Simulation summary

Ta2LiRbO6 (space group Amm2), -3% biaxial strain in the (001) plane by PBE => maximum distance from Li to its first-shell neighbors 1.914 Å, perpendicular strain ε_⊥ along the (001) normal 2.779 %